Formula & System & Method & Remark & +2/0 transition energy with respect to the valence-band top of monoclinic HfO$_{2}$ [eV] \\
\hline
an O vacancy near the interface of monoclinic HfO2(001) on amorphous SiO2 & 6.2 Å into the amorphous SiO2 from interface 2, at a site bonded to 2 Si & TASK & one site in one model; includes a wider rearrangement of the stack; not converged with the cell's size; the same calculation in HSE06 missed its lab check & 2.42 \\